DFT results

When HCl on clean amorphous Al2O3 (associative (non-dissociative) adsorption at 0.90 nm⁻²) is calculated with rev-vdW-DF2//r2SCAN+rVV10 (remark: not checked against measurements; one small patch, and a learned potential made the glass; at best metastable, as a reacted form is lower in r2SCAN+rVV10), the ΔE_ads (negative means binding) is -0.52 eV.
We ran r2SCAN+rVV10 on EtNH2 adsorbed on bare Cu(111) (coverage 1.14 per nm², intact) (remark: this method missed its lab check) and found that its ΔE_ads (negative means binding) is -1.04 eV.
When atomic S adsorbed on α-cristobalite SiO2(101) with 2.4 OSiMe3 and 2.4 OH per nm² (adsorbate loading of 0.61 per nm²) is calculated with HSE06-D3//r2SCAN+rVV10 (remark: not checked against measurements; distant slab atoms move, so it may depend on the cell's size; one of several forms of this termination; at best metastable, as a reacted form is lower in r2SCAN+rVV10), the ΔE_ads (negative means binding) is -0.72 eV.
When Mo(CO)6 on a clean silicon (100) surface, p(2×2) reconstruction with asymmetric (buckled) dimers (associative (non-dissociative) adsorption at 0.85 nm⁻²) is calculated with HSE06-D3//r2SCAN+rVV10 (remark: the same calculation in r2SCAN+rVV10 missed its lab check; at best metastable, as a reacted form is lower in r2SCAN+rVV10), the ΔE_ads (negative means binding) is -0.69 eV.
We ran vdW-DF2 on CH3F on Ru(0001)-(1×1)-H with H in fcc hollow sites (associative (non-dissociative) adsorption at 0.99 nm⁻²) (remark: not checked against measurements) and found that its ΔE_ads (negative means binding) is -0.19 eV.
When SiH2(NEt2)2 adsorbed on bare monoclinic HfO2(-111) (coverage 0.57 per nm², intact) is calculated with r2SCAN+rVV10 (remark: not checked against measurements), the ΔE_ads (negative means binding) is -2.12 eV.
We ran HSE06-D3//r2SCAN+rVV10 on MeSH adsorbed on amorphous Si3N4 with 4.3 NH2 and 4.3 NH per nm² (associative (non-dissociative) adsorption at 0.86 nm⁻²) (remark: not checked against measurements; one small patch, and a learned potential made the glass; the surface is metastable, as it has a lower form) and found that its ΔE_ads (negative means binding) is -0.70 eV.
We ran HSE06-D3//r2SCAN+rVV10 on Ti(OiPr)4 adsorbed on 4H-SiC(0001), with one H on each top Si atom (coverage 0.64 per nm², intact) (remark: not checked against measurements) and found that its ΔE_ads (negative means binding) is -0.98 eV.
We ran r2SCAN+rVV10 on F* on clean Rh(111) (adsorbate loading of 1.01 per nm²) (remark: this method missed its lab check) and found that its ΔE_ads (negative means binding) is -3.74 eV and its E_ads (vs. ½ F2) is -2.88 eV.
When the adsorbate cyclo[C(CHCH3)CHCHCHCH] on a NiSi(111) slab with Ni and Si both in the terminating layer is calculated with RPBE//rev-vdW-DF2 (remark: the same calculation in rev-vdW-DF2 missed its lab check), the binding energy to the surface (negative if bound) is -0.95 eV and the formation energy ΔEf with respect to gaseous CH4 and H2 is 8.08 eV.
When Mo(C6H6)2 on the (110) surface of molybdenum precovered with 1.1 C6H6 species per nm² (slab cell with a surface area of 1.75 nm²) is calculated with RPBE//rev-vdW-DF2 (remark: the same calculation in rev-vdW-DF2 missed its lab check on clean surfaces), the binding energy to the surface (negative if bound) is 0.21 eV and the shift in adsorption energy vs. the clean surface (positive if weaker) is 0.38 eV.
We ran ωB97M-V//r2SCAN+rVV10 on W(NtBu)2(NMe2)2 adsorbed on bare anatase TiO2(101) (associative (non-dissociative) adsorption at 0.52 nm⁻²) (remark: not checked against measurements) and found that its ΔE_ads (negative means binding) is -2.29 eV.